{"formula": "orthorhombic CaNbO3", "xc": "GGA-PBEsol", "volume [Å³ per atom]": 12.1}
{"formula": "Sr4La2Bi2Mg3NiTa2Sb2O24(0 1 1) surface", "sg": "P-1, no. 2", "case": "against: InP", "xc": "HSE06, as a correction to r²SCAN", "remark": "from the mean of two faces 1.0 eV apart; about 1.5 eV more on a face of like energy", "ionisation energy by HSE06 [eV]": 5.39, "electron affinity by HSE06 [eV]": 0.60}
{"formula": "ZnGaAlO4", "sg": "Imma", "case": "(001) surface", "xc": "r²SCAN", "surface energy [J/m²]": 1.44}
{"formula": "Ba2CaB6O12", "sg": "R-3, no. 148", "xc": "r²SCAN", "binding energy of a hydrogen-like donor [meV]": 235.36, "orbital radius of a hydrogen-like donor [Å]": 4.7, "static permittivity that screens a point charge": 7.2}